DFT results

According to rev-vdW-DF2, the reaction AlH2(EtCp)* → AlH(EtCp)* + H* on Al/Co-terminated CoAl(110) (remark: this method puts whole depositions too far uphill) has a reaction energy at infinite separation of the adsorbed species of -0.02 eV.
At the r2SCAN-D4/SMD//B3LYP-D4 level, hydrolytic Si–N scission by the acid H3O⁺(aq) in a Si(NH2)F2-N(SiH3)2 cluster representing silicon nitride (1 M etchant, 3 more waters treated explicitly, associative channel) (remark: this method missed its lab check; in ωB97M-V/SMD it lies below a neighboring minimum, so is no barrier from that side) shows a ΔG of TS2 vs. separated reactants (H transfer, 25 °C) of -12.9 kJ mol⁻¹.